Calculated properties

Compound & Space group & System & Theory & Remark & Result \\
\hline
rhombohedral GaAl$_{3}$BSb$_{5}$ & R3m, No. 160 & - & SevenNet-l3i5 (machine-learned potential) & - & min. optical phonon freq. at Γ (imag. as negative) 31.16 cm-1 \\
Ba2RuRhSn2 & P-4m2 & - & PET-MAD-S 1.6 (machine-learned potential) & - & C$_{44}$ 17.48 GPa; Poisson's ratio ν$_{H}$ in the Hill approximation 0.261; polycrystalline longitudinal sound velocity 3.112 km/s; shear sound speed (polycrystalline) 1.770 km/s; elastic-constant Debye temperature T$_{D}$ 191.3 K \\
tetragonal FrInO$_{2}$ & I-42d, No. 122 & -2% uniaxial deformation along [100] & PET-MAD-S 1.6 (machine-learned potential) & - & E(ε) − E(0) 1.378 meV/atom; applied uniaxial stress (σ > 0 for tension) -0.974 GPa \\
trigonal InGeS$_{3}$ & P-31m, No. 162 & - & DFT-LDA & without LO-TO splitting & highest optical phonon frequency at Γ 382 cm-1 \\
orthorhombic ScZr$_{4}$Mg & Cmmm, No. 65 & - & HSE12s & - & calculated energy band gap 0.00 eV \\
monoclinic Ca$_{4}$TaNbN$_{6}$ & C2, No. 5 & - & PET-OMat-S (machine-learned potential) & - & volume per atom 15.6 Å³/atom \\
monoclinic ordered W$_{0.5}$Mo$_{0.5}$Ge$_{2}$ & C2/m, No. 12 & - & DFT (r2SCAN) & - & bulk resistivity at room temperature 25.9 μΩ·cm \\
dhcp Pd & P63/mmc & +0.8% uniaxial strain along [11-20] & DFT (r2SCAN) & - & min. optical phonon freq. at Γ (imag. as negative) 46.33 cm-1 \\